the junction between KNbO₃ and Pb₀.₅Sr₀.₅HfO₃ (substrate: KTaO₃(001)) was studied in a dielectric-dependent hybrid + spin-orbit coupling, where its hole barrier from the first layer into the second equals -0.776 eV, its calculated first layer's gap equals 2.902 eV and its calculated second layer's gap equals 3.877 eV.
the junction between BaSnO₃ and SrHfO₃ (substrate: SrZr₀.₇₅Ge₀.₂₅O₃(001)) was studied in a dielectric-dependent hybrid + spin-orbit coupling, where its hole barrier from the first layer into the second equals -0.151 eV, its calculated first layer's gap equals 3.567 eV and its calculated second layer's gap equals 6.366 eV.
the junction between CaHf0.5Zr0.5O3 and LaIn0.5Sc0.5O3 (substrate: LaIn0.5Sc0.5O3(001)) was studied in a dielectric-dependent hybrid + spin-orbit coupling, where its hole barrier from the first layer into the second equals -0.523 eV, its calculated first layer's gap equals 6.240 eV and its calculated second layer's gap equals 6.361 eV.
Within a dielectric-dependent hybrid + spin-orbit coupling, the junction between β-Al₀.₂₅In₀.₂₅Ga₁.₅O₃ and β-Ga₀.₇₅Al₁.₂₅O₃ (substrate: β-Al₀.₂₅Ga₁.₇₅O₃(001)) (remark: this method failed a lab check: barrier for holes) is found to have a hole barrier from the first layer into the second of 0.234 eV.
Within a dielectric-dependent hybrid + spin-orbit coupling, the junction between LaSc0.75Al0.25O3 and PbSnO3 (substrate: LaSc0.75Al0.25O3(001)) is found to have a hole barrier from the first layer into the second of -0.375 eV, a calculated first layer's gap of 6.285 eV and a calculated second layer's gap of 3.184 eV.
BaSnO3/PbHf0.25Sn0.75O3 on PrScO3(001) was studied in a dielectric-dependent hybrid + spin-orbit coupling, where its hole barrier from the first layer into the second equals -1.098 eV, its calculated first layer's gap equals 3.555 eV and its calculated second layer's gap equals 3.435 eV.
the junction between Ga₀.₃₁₂₅Al₀.₆₈₇₅N and Al₀.₉₃₇₅In₀.₀₆₂₅N (substrate: AlN(0001)) was studied in HSE06 + spin-orbit coupling (remark: this method failed a lab check: barrier for holes), where its hole barrier from the first layer into the second equals 0.086 eV.
the junction between Ge and ZnTe₀.₁₈₇₅Se₀.₈₁₂₅ (substrate: Ge(110)) was studied in HSE06 + spin-orbit coupling, where its hole barrier from the first layer into the second equals 1.161 eV, its calculated first layer's gap equals 0.716 eV and its calculated second layer's gap equals 2.020 eV.
Within a dielectric-dependent hybrid + spin-orbit coupling, the junction between PbTi₀.₂₅Hf₀.₇₅O₃ and SrSnO₃ (substrate: KTaO₃(001)) is found to have a hole barrier from the first layer into the second of 1.604 eV, a calculated first layer's gap of 2.984 eV and a calculated second layer's gap of 4.530 eV.
β-Al0.5Ga1.5O3/β-Al0.75Ga1.25O3 on β-Al0.5Ga1.5O3(010) was studied in a dielectric-dependent hybrid + spin-orbit coupling (remark: this method failed a lab check: barrier for holes), where its hole barrier from the first layer into the second equals 0.037 eV.
the junction between Ba0.5Sr0.5Hf0.25Ge0.75O3 and Bi0.5La0.5ScO3 (substrate: Bi0.5La0.5ScO3(001)) was studied in a dielectric-dependent hybrid + spin-orbit coupling, where its hole barrier from the first layer into the second equals -0.954 eV, its calculated first layer's gap equals 3.652 eV and its calculated second layer's gap equals 3.841 eV.
the junction between La0.5Bi0.5Al0.5Sc0.5O3 and SrTi0.5Zr0.5O3 (substrate: SrTi0.5Zr0.5O3(001)) was studied in a dielectric-dependent hybrid + spin-orbit coupling, where its hole barrier from the first layer into the second equals 0.634 eV, its calculated first layer's gap equals 3.960 eV and its calculated second layer's gap equals 4.598 eV.